Simulation summary

PBEsol on HSE06 geometries predicts that the zirconium-vacancy pair (Zr_La–Va_O) in hexagonal lanthana (charge -2, spin 3/2, on the O site with 4 La at a mean 2.39 Å, about C3v symmetry, nucleus: Zr with 3 O at 2.06 Å, part of the defect, 3.42 Å from the atom with the most spin) (remark: hardly checked against measurements for such a metal; the isotropic part lacks core polarization) has an anisotropic component (A∥ − A_iso)/2 of the ⁹¹Zr hyperfine tensor of -0.97 MHz. r2SCAN on HSE06 geometries predicts that Mg on Hf's site next to W on Hf's site in HfZrO4 (space group Pc) (polar orthorhombic phase, Hf and Zr in alternate (001) planes, charge +1, spin 1/2, about C1 symmetry, nucleus: Zr with 7 O at 2.02 to 2.28 Å, 2.28 Å from the atom with the most spin) (remark: the isotropic part lacks core polarization; in a test radical the isotropic part was over 25% off the all-electron value) has an anisotropic component (A∥ − A_iso)/2 of the ⁹¹Zr hyperfine tensor of -0.30 MHz.